Simulation summary

formula, case, theory, remark, "lowest single-hop barrier (charge -1, F moves to another place) [eV]"
interstitial F in amorphous Ga-Zn oxide (Ga:Zn = 1:5), mean over sites, HSE, a learned potential made the glass; not checked against measurements; a lower hop is often missed; one hop doesn't show how mobile it is, 0.80